According to r²SCAN, CuPdPt$_4$ in P4/mmm, No. 123 has a states at the Fermi level per eV per atom of its element (Pd 4d) of 1.75, a states at the Fermi level per eV per atom of its element (Pt 5d) of 1.45 and a states at the Fermi level per eV per atom of its element (Cu 3d) of 0.50.
According to r²SCAN, TbRhIn5 in P4/mmm has a unscreened plasma energy of free electrons of 4.92 eV, a least unscreened plasma energy over polarisations of 4.17 eV, a lowest plasmon of 12.38 eV, a plasmonic quality −ε1/ε2 at 633 nm of 0.02, a sunlight absorbed by an opaque piece of 39 % and a daylight through a 10 nm film of 18 %.
At the r²SCAN level, BaAg4Zn4 in I4/m shows a permittivity at 633 nm (ε1) of -15 and a permittivity at 633 nm (ε2) of 13.
At the r2SCAN+rVV10 shifted to the HSE06 gap level, Ba$_2$Br$_2$Se in R$\bar{3}$m, No. 166 shows a refractive index at 589 nm (across c) of 1.98 and a refractive index at 589 nm (along c) of 1.93.
According to r²SCAN, Pd$_2$Se$_2$Y$_7$ in Imm2, No. 44 has a net magnetic moment of 0.15 μB per atom.
At the r²SCAN level, O$_6$Sb$_2$W in P2$_1$, No. 4 shows a mean Bader charge (W) of 3.14 e, a mean Bader charge (Sb) of 2.03 e and a mean Bader charge (O) of -1.20 e.
According to r²SCAN, BaGaIn$_3$ in I4mm, No. 107 has a field gradient Vzz (Ba) of 3.26 ×10²¹ V/m², a field gradient's asymmetry (Ba) of 0.00, a quadrupole coupling size (Ba) of 18.6 MHz, a highest NQR line (Ba) of 9.30 MHz, a field gradient Vzz (Ga) of -1.20 ×10²¹ V/m² and a field gradient's asymmetry (Ga) of 0.00.
According to r2SCAN shifted to the HSE06 gap, bismuth phosphate in Pmn2$_1$, No. 31 has a refractive index at 589 nm (along a) of 2.01, a refractive index at 589 nm (along b) of 2.00 and a refractive index at 589 nm (along c) of 2.01.
At the r2SCAN+rVV10 level, K$_3$Se$_6$UV$_2$ in C2/m, No. 12 shows an effective density of valence states at 300 K of 3.2e+20 per cm³, a distance to the next valence band of its spin of 0.04 eV and a distance to the valence top of the other spin of 1.09 eV.
At the r²SCAN level, Ca$_2$GeNi$_3$Sn in Pmma, No. 51 shows an electrons per atom (filled shells, Ge 4s) of 1.6, a band centre from the Fermi level (filled shells, Ge 4s) of -8.76 eV, an electrons per atom (filled shells, Ge 4p) of 3.7 and a band centre from the Fermi level (filled shells, Ge 4p) of -2.60 eV.
According to r²SCAN, NdCoAsO in P4/nmm has a colour CIELAB (L*) of 66, a colour CIELAB (a*) of 1, a colour CIELAB (b*) of 6 and a colour CIELAB (C*) of 6.
According to r²SCAN, ZrNi4Rh in F-43m has a Curie temperature of 261 K, a mean field temperature of 340 K, a Curie Weiss temperature of 340 K and a magnon bandwidth of 624 meV.
According to r2SCAN+rVV10, Bi$_2$FeLa$_6$ in Fm$\bar{3}$m, No. 225 has a mean Bader basin volume (La) of 27.6 Å³, a mean Bader basin volume (Fe) of 19.0 Å³ and a mean Bader basin volume (Bi) of 45.5 Å³.
At the r²SCAN level, Sc6Sn2P in P-62m shows an electrons per atom (filled shells, P 3p) of 4.1 and a band centre from the Fermi level (filled shells, P 3p) of -3.93 eV.
At the r²SCAN level, Y5In3S in P63/mcm shows a quadrupole coupling size (S) of 2.82 MHz and a highest NQR line (S) of 1.41 MHz.
According to HSE06, C$_4$H$_{12}$N$_{14}$O$_2$ in P2$_1$/c, No. 14 has a calculated least direct gap of 4.62 eV and a calculated band gap with spin-orbit coupling of 4.44 eV.